Simulation summary

* SiIOC(CH3)(CHC(CH3)(O)) adsorbed on Sc/Si-terminated ScSi(010) (axes c < a < b): rev-vdW-DF2 (remark: some starts fell apart, so it may be short-lived) shortest adsorbate-to-substrate C–Sc bond distance 2.43 Å, shortest adsorbate-to-substrate O–Sc bond distance 2.01 Å, minimum Si-Si bond length between adsorbate and surface 2.47 Å, shortest adsorbate-to-substrate Si–Sc bond distance 2.60 Å, shortest adsorbate-to-substrate I–Sc bond distance 2.92 Å, max. C-C bond length (adsorbate) 1.52 Å